[PBE+D3(BJ)] Bi4Sb2Te5Se in P3m1, +2% biaxial strain in the (0001) plane: ε_zz (z normal to the (0001) plane) = -2.264 %
[DFT-r2SCAN] Hf3TiNb2N6 in P-3m1, +1.5% biaxial strain in the (0001) plane: ε_zz (z normal to the (0001) plane) = -1.329 %
[DFT-PBE] CaCdZnS3 in P3m1, -2% biaxial strain in the (0001) plane: ε_zz (z normal to the (0001) plane) = 1.490 %
[DFT-r2SCAN] ZrTa3Nb4N8 in P3m1, -0.5% biaxial strain in the (0001) plane: ε_zz (z normal to the (0001) plane) = 0.253 %
[rev-vdW-DF2] ordered WSe1.5Te0.5 in P3m1, +1% biaxial strain in the (0001) plane: ε_zz (z normal to the (0001) plane) = -0.460 %
[DFT-PBE] Cd7S6Se in R3m, -1.5% biaxial strain in the (0001) plane: ε_zz (z normal to the (0001) plane) = 1.259 %
[DFT-PBEsol] ordered Zr0.5Ti0.5N in R-3m, +1% biaxial strain in the (0001) plane: ε_zz (z normal to the (0001) plane) = -0.805 %
[DFT (LDA)] wurtzite aluminum arsenide, -3% biaxial strain in the (0001) plane: ε_zz (z normal to the (0001) plane) = 1.576 %